{"formula": "Sc25Cd2N27", "sg": "Immm", "case": "close pair", "xc": "hybrid DFT (HSE06)", "density of states within about 0.4 eV of the Fermi level [states/eV per atom]": 0.176}
{"formula": "orthorhombic Ir₂PdY₃", "sg": "Cmmm", "case": "Co-for-Ir substitution (CoIr), doped with 25% cobalt", "xc": "WC", "density of states within about 0.4 eV of the Fermi level [states/eV per atom]": 0.555, "spin polarisation near the Fermi level [%]": -7.96, "net spin moment of the cell [μB]": 0.562, "largest spin moment on one atom [μB]": 0.861}
{"formula": "cubic Fe₄MnO₈Zn", "sg": "F4̄3m", "case": "neutral O vacancy (VO) (next to 3 Fe and 1 Mn), 28 atoms per supercell", "xc": "DFT (PBEsol)", "density of states within about 0.4 eV of the Fermi level [states/eV per atom]": 0.659, "spin polarisation near the Fermi level [%]": -81.08, "net spin moment of the cell [μB]": 18, "largest spin moment on one atom [μB]": 3.855}
{"formula": "tetragonal Au₂CuTa", "sg": "P4/mmm", "case": "neutral Au antisite on the Ta site (AuTa), 32 atoms per supercell", "xc": "hybrid DFT (HSE06)", "density of states within about 0.4 eV of the Fermi level [states/eV per atom]": 0.448}
{"formula": "hexagonal GaNiZr", "sg": "P6̄2m", "case": "Nb-for-Zr substitution (NbZr), 1 in every 9 substituted", "xc": "r²SCAN+SOC", "density of states within about 0.4 eV of the Fermi level [states/eV per atom]": 0.447}
{"formula": "TiTaAl2", "sg": "P4/mmm", "xc": "BEEF-vdW", "density of states within about 0.4 eV of the Fermi level [states/eV per atom]": 0.630}
{"formula": "Nb5Ir7", "sg": "Pmm2", "xc": "MS0", "density of states within about 0.4 eV of the Fermi level [states/eV per atom]": 0.776}
{"formula": "HfTi5N6", "sg": "P4/mmm", "case": "neutral N vacancy (site 3 of 4), 48-atom cell", "xc": "SOGGA", "density of states within about 0.4 eV of the Fermi level [states/eV per atom]": 0.426}
{"formula": "tetragonal Ag₃Al₄GaSr₂", "sg": "P4̄m2", "case": "neutral Ag vacancy (VAg) (4-fold site), 30 atoms per supercell", "xc": "DFT (r2SCAN)", "density of states within about 0.4 eV of the Fermi level [states/eV per atom]": 0.430}
{"formula": "rhombohedral Al₂Au₄LaZn", "sg": "R3̄m", "case": "Sn-for-Zn substitution (SnZn), 1 in every 4 substituted", "xc": "r²SCAN+D3(BJ)", "density of states within about 0.4 eV of the Fermi level [states/eV per atom]": 0.387}
{"formula": "tetragonal Al₂RhRu₂Ti", "sg": "P4mm", "xc": "LAK", "density of states within about 0.4 eV of the Fermi level [states/eV per atom]": 0.348}
{"formula": "monoclinic MoPt₄", "sg": "C2/m", "xc": "r²SCAN+rVV10", "density of states within about 0.4 eV of the Fermi level [states/eV per atom]": 0.858}